First-principles data

[r²SCAN] YScAl4 [F-43m], (100) surface, ending in half a plane of Y over 2 Al: outer atoms move out from slab middle (Y) = -0.02 Å